{"formula": "Au₅SnY₆", "sg": "Cmmm", "xc": "HISS", "electronic DOS in a window of about ±0.4 eV centered on the Fermi energy [states/eV per atom]": 0.441}